Within DFT (r2SCAN), Al3 Pd2 in P63/mmc is found to have a volume per atom of 17.0 Å³ per atom.

MgCdC2N4 in R-3m (on the lattice of MgZnC2N4) was studied in DFT-PBEsol, where its elastic constant C44 equals -35.93 GPa.

B1 S1 Se1 in P-1 was studied in r2SCAN+D3(BJ), where its volume per atom equals 22.8 Å³ per atom.

Within HSE06+D3, C10H14O4Pt in P-1 is found to have a theoretical E_gap of 3.62 eV.